{"compound": "CHOH* → HCO* + H*, Al/Cu-terminated η2-CuAl(001), axes b < c < a", "method": "rev-vdW-DF2", "oxygen-hydrogen distance in the activated complex (bond being broken) [angstrom]": 1.35, "ν‡ (magnitude of the imaginary frequency, fixed slab) [cm⁻¹]": 1160, "net QTAIM charge on the adsorbate in the transition state [e]": -1.78, "ZPE correction to E_a,fwd [eV]": -0.18}